Crystal  Symmetry  Case  Method  Remark  Result
ordered In₀.₈Ga₀.₂P₀.₂As₀.₈  R3m  -  HSE12  -  calculated bandgap 0.74 eV
Rh₂NiZn₄  I4/mmm  -  PBEsol+SOC  -  mean density of states in a window of roughly ±0.2 eV centred on E_F 0.195 states/eV per atom
anti-ThCr2Si2-type Er₂BiO₂  -  -  GGA-PBEsol  doubtful  mean density of states in a window of roughly ±0.2 eV centred on E_F 2.308 states/eV per atom
Cu₂SnSb  R-3m  with the lattice vectors of Au₂SnSb  GGA-PBEsol  without LO-TO splitting  top zone-centre optical mode 107 1/cm
CaZn2Al2Se6  P1  -  DD-r²SCANH  -  calculated bandgap 3.49 eV
ordered ZrSiSe₀.₇₅S₀.₂₅  I4mm  -  PET-OMAD-S (machine-learned potential)  -  B_0 113 GPa
AlBiSe  P2₁/m  [010] axis strained uniaxially by -1.2%  r²SCAN+D3(BJ)  -  atomic volume 29.7 Å³/atom
NaLaRuH₆  F-43m  [001], [110] shear strain component = +4.5%  GGA-PBEsol  -  ε(0) 12.3